First-principles data

Q: What does r2SCAN on r2SCAN+rVV10 geometries give for 2H-WSe₂ (P63/mmc) containing 2.0×10²¹ cm⁻³ substitutional Nb_W defects (12.5% of W sites) (non-SOC calculation, bulk layered phase, ordered array of charge-neutral dopants, undoped lattice constants from r2SCAN+rVV10) (remark: the same calculation in HSE06 missed its lab check; the sampled k-points may miss some valleys)?
A: The optical effective mass (undoped host with as many holes in jellium) is 0.911 m_e and the unscreened plasma energy (undoped host with as many holes in jellium) is 1.75 eV.

Q: What does r2SCAN+rVV10//rev-vdW-DF2 give for the Co(0001) surface reaction step CoCl₂(s) + BH₂(s) → CoCl(s) + BH₂Cl(s), with (s) denoting an adsorbed surface species (remark: this method puts whole depositions too far uphill)?
A: The reaction energy (each species adsorbed separately) is 0.08 eV.

Q: What does optB88-vdW//r2SCAN+rVV10 give for the reaction [CO2]H* + RuO4 → [CO2]ORuO2(OH)* at a full inhibitor layer of HCOOH (bound by HCOOH → CHO2* + ½ H2; 6.7 per nm²) on Cu(111) (clean surface) (cell footprint 1.48 nm²) (remark: not checked against measurements)?
A: The transition-state energy (relative to the separated reactants) is -0.06 eV, the activation barrier (from the adsorbed state) is 1.04 eV and the reaction energy (from the separated reactants to the adsorbed products) is -1.27 eV.

Q: What does ωB97M(2)//PBE0-D3(BJ) give for the gas-phase reaction AlH2Ph → AlH + C6H6 (remark: not checked against measurements)?
A: The reaction enthalpy at 298 K is 121.5 kJ/mol.